Calculated properties

Q: What does r²SCAN on HSE06 geometries give for F$_{i}$ in wurtzite gallium mononitride (P6$_3$mc, #186) (charge 0, spin 1/2, about Cs symmetry, nucleus: Ga with 4 N at 1.95 Å, 1.95 Å from the atom with the most spin, mean of 2 alike) (remark: this charge is never the stable one)?
A: The quadrupole coupling eQVzz/h of ⁶⁹Ga is 17.8 MHz and the net spin on the atom (in its Voronoi cell) is -0.008 electrons.